Calculated properties

Zr2Au6Zn (C2/m)
functional: r2SCAN meta-GGA
average interband ε₂ between 800 and 2500 nm: 31

Cs2YAcS4 (P2/m)
functional: r2SCAN+rVV10
S 3p PDOS per atom integrated over occupied states: 4.9
occupied S 3p band centre relative to the VBM: -1.09 eV

Mn$_{3}$PtS$_{8}$ (R$\bar{3}$m, #166)
functional: r2SCAN+rVV10
m*$_{DOS}$ (electrons): 1.8 m_0
electron effective density of states (Nc) at 300 K: 5.8e+19 cm^-3
separation between the lowest conduction band and the next one of the same spin: 0.06 eV
effective hole mass: 1.3 m_0
valence-band density-of-states effective mass: 3.9 m_0
effective density of states at the valence band edge at 300 K: 1.9e+20 cm^-3

NbPdSi (Pnma, #62)
functional: r2SCAN meta-GGA
plasma frequency: 2.77 eV
Fermi-surface rms average of v$_{F}$: 2.79 ×10⁵ m/s
bulk resistivity × electron mean free path: 19.2 ×10⁻¹⁶ Ω m²
smallest principal plasma frequency: 2.61 eV
maximum plasma energy ħω_p: 2.93 eV
product of resistivity and electron mean free path along the most favourable axis: 17.3 ×10⁻¹⁶ Ω m²

C$_{8}$H$_{10}$Br$_{3}$NO$_{8}$Pb (P$\bar{1}$, #2)
functional: r2SCAN+rVV10
m* of holes at 21° from the normal to (100): 3.6 m_0
m$_{h}$ at 10° to [001]: 5.5 m_0

Tm5Re2O12 (C2/m)
functional: r2SCAN meta-GGA
m*$_{DOS}$ (electrons): 1.8 m_0
electron effective density of states (Nc) at 300 K: 6.2e+19 cm^-3
separation between the lowest conduction band and the next one of the same spin: 1.03 eV
energy separation to the opposite-spin conduction band minimum: 0.18 eV
effective hole mass: 1.5 m_0
valence-band density-of-states effective mass: 5.2 m_0

PbMn$_{2}$SnO$_{8}$ (Cmmm, #65)
functional: r2SCAN+U
net magnetization: 0.00 μ_B/atom

V$_{14}$MoAl (P4/mmm, #123)
functional: r2SCAN meta-GGA
elastic modulus c$_{11}$: 228 GPa
elastic modulus c$_{12}$: 93.7 GPa
elastic modulus c$_{13}$: 106 GPa
elastic modulus c$_{33}$: 240 GPa
elastic modulus c$_{44}$: 26.6 GPa
elastic modulus c$_{66}$: 19.0 GPa

ScCuZn$_{11}$ (C2/m, #12)
functional: r2SCAN meta-GGA
real part of the relative permittivity at 633 nm: -1.8
Im(ε) at 633 nm: 25

Ti$_{2}$Ta$_{2}$NbB$_{6}$ (Cmmm, #65)
functional: r2SCAN meta-GGA
elastic modulus c$_{11}$: 589 GPa
elastic modulus c$_{12}$: 102 GPa
elastic modulus c$_{13}$: 158 GPa
elastic modulus c$_{22}$: 567 GPa
elastic modulus c$_{23}$: 136 GPa
elastic modulus c$_{33}$: 496 GPa

Cs$_{4}$RbU$_{3}$O$_{12}$ (Im$\bar{3}$m, #229)
functional: r2SCAN meta-GGA
atomic volume: 18.6 Å^3/atom

SrAg$_{2}$In$_{3}$ (C2/m, #12)
functional: r2SCAN meta-GGA
atomic volume: 25.1 Å^3/atom